{"compound": "Sr5Ca4Mg", "space_group": "P4/mmm", "method": "DFT (r2SCAN)", "mean Bader basin volume (Sr) [Å³]": 32.8, "mean Bader basin volume (Ca) [Å³]": 63.3, "mean Bader basin volume (Mg) [Å³]": 55.7}